## Gd2SiO4Te (Pbcm)
r²SCAN results
shear modulus μ: 57.6 GPa
modulus of elasticity in tension: 149 GPa
Poisson ratio: 0.29
mass per unit volume: 7.29 g/cm^3
inverse volume compressibility: 118 GPa
universal anisotropy factor AU: 0.07

## Y-Zn-Al compound Y3Zn3Al (C2/m)
r²SCAN results
ρλ figure of merit along the worst transport axis: 28.6 ×10⁻¹⁶ Ω m²